Calculated properties

## H-terminated Si(110) (one H per top-layer Si atom), reaction Si-H* + SiMe3(NMe2) → Si-SiMe3* + HNMe2 (SiMe3(NMe2) = (dimethylamino)trimethylsilane), 1.25 nm² cell
r2SCAN+rVV10 results
remark: the saddle covers only part of the step
d_TS(H–N) of the bond formed in the reaction: 1.02 Å
Si-Si separation at the saddle point (bond formed in the reaction): 2.67 Å
d_TS(Si–H) of the bond cleaved in the reaction: 2.86 Å
d_TS(Si–N) of the bond cleaved in the reaction: 2.24 Å
lower limit of the transition-state imaginary frequency: 68 1/cm
ΔE_ZPE of the transition state with respect to the isolated reactants: 0.22 eV

## amino-functionalized HfO2(001) (monoclinic phase, μ-NH2 coverage 3.8/nm², μ-OH coverage 3.8/nm²), reaction N-H* + SiMe3(NMe2) → N-SiMe3* + HNMe2 (SiMe3(NMe2) = (dimethylamino)trimethylsilane), 1.06 nm² cell
r2SCAN+rVV10 results
remark: the slab has a lower form
d_TS(H–N) of the bond formed in the reaction: 1.04 Å
d_TS(Si–N) of the bond formed in the reaction: 2.52 Å
d_TS(N–H) of the bond cleaved in the reaction: 1.86 Å
d_TS(Si–N) of the bond cleaved in the reaction: 1.89 Å
lower limit of the transition-state imaginary frequency: 132 1/cm
ΔE_ZPE of the transition state with respect to the isolated reactants: 0.08 eV

## α-cristobalite SiO2(101) with 4.9 single silanols per nm², reaction O-Hf(C5H5)(NMe2)2* + H2 → O-HfH(C5H5)(NMe2)* + HNMe2 (co-reactant's ligand exchange; following O-H* + HfCp(NMe2)3 → O-Hf(C5H5)(NMe2)2* + HNMe2; the grafted Hf is bonded to one O of the surface), 1.63 nm² cell
r2SCAN+rVV10 results
transition-state interatomic distance of the H–N bond made in the reaction: 1.35 Å
transition-state interatomic distance of the Hf–H bond made in the reaction: 2.06 Å
d(H–H) at the TS (bond cleaved): 1.01 Å
TS bond length of the Hf–N bond that is cleaved: 2.17 Å
lower limit of the transition-state imaginary frequency: 1093 1/cm

## hydroxylated monoclinic ZrO2(001), with 7.5 bridging OH per nm², reaction O-H* + Hf(NEtMe)4 → O-Hf(NEtMe)3* + HNEtMe (first ligand exchange), 1.07 nm² cell
r2SCAN+rVV10 results
remark: crowded by its periodic images
TS bond length of the new H-N bond: 1.38 Å
TS bond length of the new Hf-O bond: 2.14 Å
TS bond length of the scissile O-H bond: 1.15 Å
TS bond length of the scissile Hf-N bond: 2.19 Å
lower limit of the transition-state imaginary vibrational frequency: 426 1/cm